Calculated properties

Q: What does r²SCAN give for a pair made of a native O interstitial and a Si-for-Ga substitution in β-Ga2O3 (C2/m, No. 12) (charge +1, at a 4-fold site of Ga and a 3-fold site of O, Cs symmetry, local vibrational mode: the 2nd highest of 5) (remark: its lab check passed, but had no case like this)?
A: The isotopic shift Δν in the harmonic approximation (³⁰Si relative to ²⁸Si at the Si atom of the defect) is -12.1 cm-1, the isotopic shift in harmonic frequency when the defect's ¹⁶O is replaced by ¹⁸O is -2.6 cm-1 and the Δω_harm (¹⁶O → ¹⁸O at an O site 1.64 Å from the defect Si) is -8.8 cm-1.

Q: What does r²SCAN give for a pair made of a missing As atom and a B-for-Ga substitution in zincblende GaAs (F-43m, No. 216) (charge +3, C3v symmetry, local vibrational mode: the 2nd highest of 2)?
A: The isotopic shift Δν in the harmonic approximation (¹⁰B relative to ¹¹B at the B atom of the defect) is 17.0 cm-1.

Task: estimate the r²SCAN result for a pair made of a missing O atom and a N-for-O substitution in rhombohedral LaAlO3 (R-3c, No. 167) (charge +3, C1 symmetry, local vibrational mode: the only one found about its light atoms, mainly a stretch of Al-N) (remark: its lab check passed, but had no case like this; may lie within the host's longitudinal optical band).
Answer: harmonic ¹⁴N → ¹⁵N isotope shift for the defect N atom -5.3 cm-1

Task: estimate the r²SCAN result for a pair made of the H interstitial and a N-for-O substitution in rutile SnO2 (charge 0, Cs symmetry, local vibrational mode: the highest of 4, mainly a stretch of N-H).
Answer: harmonic frequency shift on replacing the defect's hydrogen with deuterium -912.5 cm-1, ν(H)/ν(D) (harmonic, H → D at the defect) 1.371 and harmonic ¹⁴N → ¹⁵N isotope shift for the defect N atom -7.0 cm-1

Q: What does r²SCAN give for a N-on-Al antisite in wurtzite AlN (charge +3, Cs symmetry, local vibrational mode: the highest of 2, mainly a stretch of N-N)?
A: The harmonic ¹⁴N → ¹⁵N isotope shift for the defect N atom is -24.5 cm-1 and the ¹⁴N → ¹⁵N isotope shift of the harmonic frequency for an N atom 1.34 Å from the defect N atom is -8.0 cm-1.

Task: estimate the r²SCAN result for interstitial O in MgO (Fm-3m) (charge -2, Td symmetry, local vibrational mode: the only one, 3-fold degenerate) (remark: its lab check passed, but had no case like this).
Answer: isotopic shift in harmonic frequency when the defect's ¹⁶O is replaced by ¹⁸O -29.2 cm-1

Q: What does r²SCAN give for a pair made of an O-for-P substitution and a N-for-P substitution in ZB InP (charge -1, C1 but nearly Cs symmetry, local vibrational mode: the 3rd highest of 5)?
A: The isotopic shift in harmonic frequency when the defect's ¹⁶O is replaced by ¹⁸O is -23.2 cm-1.

Q: What does r²SCAN give for a pair made of a Ti-for-Si substitution and a Si-on-C antisite in 4H-SiC (P63mc, No. 186) (4H polytype, charge +3, Cs symmetry, local vibrational mode: the highest of 6, in a phonon gap) (remark: its lab check passed, but had no case like this; the ground state's spin is unsure)?
A: The isotopic shift Δν in the harmonic approximation (³⁰Si relative to ²⁸Si at the Si atom of the defect) is -2.8 cm-1 and the change in harmonic vibrational frequency when carbon-13 replaces one carbon-12 atom 1.93 Å from the defect's silicon is -12.5 cm-1.

Q: What does r²SCAN give for a pair made of a missing Ga atom and a B-for-Ga substitution in hexagonal GaN (charge -1, C1 symmetry, local vibrational mode: the highest of 6 found about its light atoms)?
A: The isotopic shift Δν in the harmonic approximation (¹⁰B relative to ¹¹B at the B atom of the defect) is 21.1 cm-1 and the isotopic shift in harmonic frequency on replacing ¹⁴N with ¹⁵N at a site 1.59 Å from the defect's B is -4.6 cm-1.

Q: What does r²SCAN give for a pair made of a native O interstitial and a native O interstitial in hexagonal La2O3 (charge -2, at a 6-fold site of O, C1 symmetry, local vibrational mode: the 6th highest of 6, mostly of atoms other than the defect's O and O) (remark: its lab check passed, but had no case like this; may lie within the host's longitudinal optical band)?
A: The harmonic isotopic frequency shift on replacing ¹⁶O with ¹⁸O at both O sites of the defect is -1.4 cm-1.

Task: estimate the r²SCAN result for a pair made of the H interstitial and a W-for-Hf substitution in monoclinic HfO2 (P21/c, No. 14) (charge 0, C1 symmetry, local vibrational mode: the 2nd highest of 3, a bend or wag of H across its bond to W).
Answer: harmonic frequency shift on replacing the defect's hydrogen with deuterium -344.3 cm-1 and ν(H)/ν(D) (harmonic, H → D at the defect) 1.377

Q: What does r²SCAN give for a pair made of a Si-for-Ga substitution and a N-for-P substitution in zincblende GaP (F-43m, No. 216) (charge -1, Cs symmetry, local vibrational mode: the 2nd highest of 8)?
A: The harmonic ¹⁴N → ¹⁵N isotope shift for the defect N atom is -17.7 cm-1.

Task: estimate the r²SCAN result for a pair made of a substitutional N dopant and a substitutional C dopant in diamond-cubic Ge (Fd-3m, No. 227) (at the measured lattice, charge -3, C1 symmetry, local vibrational mode: the 3rd highest of 5, mainly a stretch of Ge-N).
Answer: harmonic ¹⁴N → ¹⁵N isotope shift for the defect N atom -9.1 cm-1 and change in harmonic wavenumber when the defect's carbon-12 atom is replaced by carbon-13 -7.5 cm-1

Task: estimate the r²SCAN result for a pair made of a W-for-Hf substitution and a C-for-O substitution in ordered Hf0.5Zr0.5O2 (Pc, No. 7) (polar orthorhombic phase, Hf and Zr in alternate (001) planes, charge -2, at a 4-fold site of O, C1 symmetry, local vibrational mode: the only one, mainly a stretch of W-C) (remark: its lab check passed, but had no case like this).
Answer: change in harmonic wavenumber when the defect's carbon-12 atom is replaced by carbon-13 -32.8 cm-1

Task: estimate the r²SCAN result for a pair made of a N-for-O substitution and an Al-for-Y substitution in bixbyite Y2O3 (charge +4, C1 symmetry, local vibrational mode: the highest of 6) (remark: its lab check passed, but had no case like this).
Answer: harmonic ¹⁴N → ¹⁵N isotope shift for the defect N atom -24.5 cm-1 and Δω_harm (¹⁶O → ¹⁸O at an O site 1.33 Å from the defect N) -18.3 cm-1

Task: estimate the r²SCAN result for a pair made of a Ti-for-In substitution and a Si-for-In substitution in bixbyite In2O3 (charge +2, C1 symmetry, local vibrational mode: the 4th highest of 5 found about its light atoms, mostly of atoms other than the defect's Si) (remark: its lab check passed, but had no case like this).
Answer: isotopic shift Δν in the harmonic approximation (³⁰Si relative to ²⁸Si at the Si atom of the defect) -2.2 cm-1